Simulation summary

Pd3Pt2Ga2 [#12] by r2SCAN -> interband ε2 (0.5 eV) 54, interband ε2 (0.75 eV) 39, interband ε2 (1 eV) 31, interband ε2 (1.25 eV) 26, interband ε2 (1.5 eV) 23, interband ε2 (2 eV) 19
Sr2CoHfO6 [#123] by r2SCAN+U -> interband ε2 (3 eV) 2.0, interband ε2 (5 eV) 1.3
Nb2NiSe2S4 [#12] by r2SCAN+rVV10 -> interband ε2 (3 eV) 7.8, interband ε2 (5 eV) 9.6
Ta5Mo4Mn [#123] by r2SCAN -> interband ε2 (3 eV) 19, interband ε2 (5 eV) 17
BiNbNiSe3 [#11] by r2SCAN -> interband ε2 (0.5 eV) 37, interband ε2 (0.75 eV) 30, interband ε2 (1 eV) 15, interband ε2 (1.25 eV) 13, interband ε2 (1.5 eV) 12, interband ε2 (2 eV) 15
BaAg8Al4 [I4/mmm] by r2SCAN -> interband ε2 (3 eV) 8.7, interband ε2 (5 eV) 5.0
Rh4CuAl3 [#47] by r2SCAN -> interband ε2 (3 eV) 12, interband ε2 (5 eV) 4.6
BaNiGa3 [#107] by r2SCAN -> interband ε2 (0.5 eV) 54, interband ε2 (0.75 eV) 40, interband ε2 (1 eV) 42, interband ε2 (1.25 eV) 29, interband ε2 (1.5 eV) 25, interband ε2 (2 eV) 13
Mg3Ag5 [#123] by r2SCAN -> interband ε2 (3 eV) 5.3, interband ε2 (5 eV) 3.0
Ti2SeS3 [#166] by r2SCAN+rVV10 -> interband ε2 (3 eV) 4.0, interband ε2 (5 eV) 8.7
La2Pt2Zn [#127] by r2SCAN -> interband ε2 (3 eV) 13, interband ε2 (5 eV) 7.5
Ta5NbIr2 [P-4m2] by r2SCAN -> interband ε2 (3 eV) 19, interband ε2 (5 eV) 9.0
LaY2ScSb4 [P2/m] by r2SCAN+rVV10 -> interband ε2 (0.5 eV) 2.0, interband ε2 (0.75 eV) 3.7, interband ε2 (1 eV) 15, interband ε2 (1.25 eV) 15, interband ε2 (1.5 eV) 14, interband ε2 (2 eV) 13
Ag3Zn2Al [#123] by r2SCAN -> interband ε2 (3 eV) 13, interband ε2 (5 eV) 2.4
Zr2GeSiTe2 [#115] by r2SCAN+rVV10 -> interband ε2 (0.5 eV) 53, interband ε2 (0.75 eV) 19, interband ε2 (1 eV) 9.5, interband ε2 (1.25 eV) 9.7, interband ε2 (1.5 eV) 9.2, interband ε2 (2 eV) 9.9
La2Pd4Al5 [#69] by r2SCAN -> interband ε2 (0.5 eV) 62, interband ε2 (0.75 eV) 55, interband ε2 (1 eV) 35, interband ε2 (1.25 eV) 22, interband ε2 (1.5 eV) 16, interband ε2 (2 eV) 16
Zr5Rh2In4 [#55] by r2SCAN -> interband ε2 (0.5 eV) 54, interband ε2 (0.75 eV) 46, interband ε2 (1 eV) 42, interband ε2 (1.25 eV) 32, interband ε2 (1.5 eV) 30, interband ε2 (2 eV) 24
LaRhIr [Imma] by r2SCAN -> interband ε2 (0.5 eV) 75, interband ε2 (0.75 eV) 65, interband ε2 (1 eV) 53, interband ε2 (1.25 eV) 60, interband ε2 (1.5 eV) 52, interband ε2 (2 eV) 26
Fe3Co4 [#166] by r2SCAN -> interband ε2 (0.5 eV) 33, interband ε2 (0.75 eV) 28, interband ε2 (1 eV) 20, interband ε2 (1.25 eV) 14, interband ε2 (1.5 eV) 13, interband ε2 (2 eV) 15
Ag3SbSe4 [#121] by r2SCAN+rVV10 -> interband ε2 (0.5 eV) 4.4, interband ε2 (0.75 eV) 5.2, interband ε2 (1 eV) 9.5, interband ε2 (1.25 eV) 9.8, interband ε2 (1.5 eV) 6.8, interband ε2 (2 eV) 2.9
NbVGa2 [P4/mmm] by r2SCAN -> interband ε2 (0.5 eV) 51, interband ε2 (0.75 eV) 56, interband ε2 (1 eV) 50, interband ε2 (1.25 eV) 40, interband ε2 (1.5 eV) 29, interband ε2 (2 eV) 19
Sc4TeSe2 [Cmcm] by r2SCAN -> interband ε2 (3 eV) 4.9, interband ε2 (5 eV) 7.4
dizirconium silicide [#140] by r2SCAN -> interband ε2 (3 eV) 15, interband ε2 (5 eV) 8.4
WPt3 [I4/mmm] by r2SCAN -> interband ε2 (3 eV) 32, interband ε2 (5 eV) 7.9